{"formula": "SnGe2SiO8", "sg": "Cmmm", "xc": "DFT (LDA)", "electron effective mass m* [mₑ]": 0.26}
{"formula": "C14N2H6SeO", "sg": "P1", "xc": "HSE06+D3(BJ)", "remark": "doubtful", "electron effective mass m* [mₑ]": 0.48}
{"formula": "C7H3F2As", "sg": "P21/m", "case": "external pressure of 2 GPa", "xc": "TASK", "electron effective mass m* [mₑ]": 2.57}
{"formula": "GeSi2O6", "sg": "C222", "case": "+0.8% biaxial strain parallel to (001)", "xc": "DFT-PBEsol", "electron effective mass m* [mₑ]": 0.54}
{"formula": "ordered Rb0.5K0.5C", "sg": "Cc", "xc": "DFT (r2SCAN)", "electron effective mass m* [mₑ]": 1.56}
{"formula": "CsSe3 (cesium selenide)", "sg": "P-1", "case": "uniaxially strained by +1.6% along [001]", "xc": "DFT (LDA)", "electron effective mass m* [mₑ]": 0.96}
{"formula": "SnPbCd2Br4I4", "sg": "P-1", "xc": "r2SCAN+rVV10+SOC", "electron effective mass m* [mₑ]": 0.62}
{"formula": "C54H58Ge2", "sg": "P-1", "xc": "MGGAC", "remark": "doubtful", "electron effective mass m* [mₑ]": 1.52}